{"compound": "[PbCl₂(OH)]⁻ dissolved in water", "system": "S = 0 state in trigonal-pyramidal geometry", "method": "B3LYP-D4/C-PCM with no outer waters", "internuclear distance between the most positively charged H and the O bonded to it [angstrom]": 0.970, "ZPVE [kJ mol⁻¹]": 33.0, "co-ordination number of the lead centre": 3}
{"compound": "loss of one H atom from adsorbed PH₂ to the Ir(111) surface, leaving PH* and H*", "method": "optB88-vdW//rev-vdW-DF2", "remark": "not checked against measurements", "reaction energy for separately adsorbed reactants and products [eV]": -0.56}